First-principles data

[r²SCAN] GaPtLi2 [F-43m]: rms displacement along one axis at 0 K (Li) = 0.086 Å, rms displacement along one axis at 0 K (Pt) = 0.034 Å, rms displacement along one axis at 0 K (Ga) = 0.044 Å
[r²SCAN] RbY(SeO3)2 [Pnma]: mean on site force constant (Rb) = 44 N/m, mean on site force constant (Y) = 223 N/m, mean on site force constant (Se) = 573 N/m, mean on site force constant (O) = 222 N/m
[r²SCAN] YBO2Te [Cmc2_1]: highest polar longitudinal frequency = 1566 cm-1
[r²SCAN] YBa2F7 [P2_1/c] (remark: without LO-TO splitting): top optical phonon = 441 cm⁻¹